Within r2SCAN+rVV10, one NH3 molecule in a-SiO2 (normal density, bond-switching model) (at one cell's lowest site, centred 2.28 Å from the nearest atom of the undisturbed glass, closest contact N to Si 2.03 Å) (remark: not checked against measurements; the glass is a bond-switching model) is found to have a solution energy E_sol (gas-phase reference, negative = bound) of -0.84 eV and a vibrational zero-point contribution to the solution energy E_sol of 0.15 eV.